First-principles data

VTe2 (P-6m2)
functional: HSE06 hybrid DFT
DOS effective mass m*_DOS (holes): 2.0 m0
300 K effective density of valence-band states N_V: 7.3e+19 per cm³

C24H20N2O10Pb2 (P-1)
functional: r2SCAN+rVV10
DOS effective mass m*_DOS (holes): 10 m0
300 K effective density of valence-band states N_V: 7.9e+20 per cm³
energy separation between the two highest valence bands: 0.00 eV

CrI2 (C2/m)
functional: r2SCAN+U+rVV10
DOS effective mass m*_DOS (holes): 2.3 m0
300 K effective density of valence-band states N_V: 8.8e+19 per cm³
energy separation to the next valence band of the same spin: 0.58 eV

C20H18CdN2O10 (P-1)
functional: r2SCAN+rVV10
DOS effective mass m*_DOS (holes): 4.9 m0
300 K effective density of valence-band states N_V: 2.7e+20 per cm³
energy separation between the two highest valence bands: 0.27 eV

VSe2 (Cmce)
functional: r2SCAN+rVV10
DOS effective mass m*_DOS (holes): 1.8 m0
300 K effective density of valence-band states N_V: 6.2e+19 per cm³
energy separation to the next valence band of the same spin: 0.00 eV

SnMn2S6 (C2/m)
functional: r2SCAN+rVV10
DOS effective mass m*_DOS (holes): 2.8 m0
300 K effective density of valence-band states N_V: 1.2e+20 per cm³
energy separation to the next valence band of the same spin: 0.12 eV

UGeTe4 (Cmc21)
functional: r2SCAN+rVV10
DOS effective mass m*_DOS (holes): 6.5 m0
300 K effective density of valence-band states N_V: 4.1e+20 per cm³
energy separation to the next valence band of the same spin: 0.00 eV

PtTeBr2 (P-1)
functional: r2SCAN+rVV10
DOS effective mass m*_DOS (holes): 1.2 m0
300 K effective density of valence-band states N_V: 3.2e+19 per cm³
energy separation between the two highest valence bands: 0.13 eV

Co2MgCl6 (C2/m)
functional: r2SCAN+U+rVV10
DOS effective mass m*_DOS (holes): 6.0 m0
300 K effective density of valence-band states N_V: 3.7e+20 per cm³
energy separation to the next valence band of the same spin: 0.01 eV

BiAlCl6 (P21/c)
functional: r2SCAN+rVV10
DOS effective mass m*_DOS (holes): 22 m0
300 K effective density of valence-band states N_V: 2.5e+21 per cm³
energy separation between the two highest valence bands: 0.00 eV

BiSI (P21/m)
functional: r2SCAN+rVV10
DOS effective mass m*_DOS (holes): 2.6 m0
300 K effective density of valence-band states N_V: 1.1e+20 per cm³
energy separation between the two highest valence bands: 0.12 eV

In2Te3 (Cm)
functional: r2SCAN+rVV10
DOS effective mass m*_DOS (holes): 1.9 m0
300 K effective density of valence-band states N_V: 6.7e+19 per cm³
energy separation between the two highest valence bands: 0.13 eV